strontium zirconium aluminum oxide Sr2ZrAlO6 (I4/mmm), S_O, 1 in every 18 substituted by vdW-DF-cx => electronic DOS in a window of about ±0.4 eV centered on the Fermi energy 0.477 states/eV per atom
scandium gallium arsenide Sc10Ga3As3 (P-62m) by DFT-r2SCAN => lattice parameter along the a axis 7.933 angstrom, lattice parameter c 5.906 angstrom
NbPd (P4/mmm), (110) surface, 5.9 Å film by DFT-r2SCAN => electronic DOS in a window of about ±0.2 eV centered on the Fermi energy 0.846 states/eV per atom
PbCd5S2Se4 (Cm), neutral Vac_S (3-fold site), 36-atom simulation cell by DFT-HSE06 => theoretical widest DOS gap near the Fermi level EF 1.486 eV, theoretical ε(lowest unoccupied) − ε(highest occupied) 1.486 eV
Ba-Ir-Ga compound BaIrGa2 (R-3m) by DFT-PBEsol => E_form -0.49 eV/atom
Ba2AuCu (R3m), (11-20) surface, 4.5 Å film by DFT-r2SCAN => avg. NN distance rNN 2.877 angstrom, separation of the film's two opposite outermost atomic planes 2.251 angstrom, shortest nearest-neighbor distance 2.555 angstrom
Sc4IrCo2 (R-3m) by DFT-PBEsol => electronic DOS in a window of about ±0.4 eV centered on the Fermi energy 0.617 states/eV per atom
chalcopyrite CdSiAs2, Ga_Cd, 1 in every 10 substituted by DFT-r2SCAN => lattice parameter along the a axis 5.902 angstrom, lattice parameter c 10.98 angstrom, average bond length at the dopant site (4 nearest neighbors) 2.543 angstrom, volume change per atom -0.152 %
yttrium iron germanide YFeGe2 (R-3m) by DFT-PBEsol (remark: not the ground state) => longitudinal wave velocity of the polycrystalline aggregate 4.722 km/s, polycrystalline shear wave velocity 2.400 km/s, θD^el 311.1 K
Zr-Au-Ag compound Zr2AuAg (P4mm), neutral Zr_Ag, 32-atom simulation cell by DFT-r2SCAN (remark: doubtful: the result may have an error that comes from the set-up or the analysis) => average outward movement of the atoms coordinating the defect site 0.035 angstrom
Ir-Ni-Sn compound IrNiSn4 (P4/mmm), (101) face, 10.9 Å slab by DFT-r2SCAN => avg. NN distance rNN 2.683 angstrom, separation of the film's two opposite outermost atomic planes 9.104 angstrom, shortest nearest-neighbor distance 2.641 angstrom
Cs2SnCl2At2 (I4/mmm) by HSEsol => theoretical Eg (direct) 2.034 eV, mh* (harmonic average over directions) 0.334 m₀